First-principles data

With DFT (PBEsol), we obtain for Ta₃Si₅Ge (No. 5) a mean interatomic distance between silicon and its 14 nearest neighbouring atoms of 2.854 Å and a mean interatomic distance between germanium and its 14 nearest neighbouring atoms of 2.861 Å.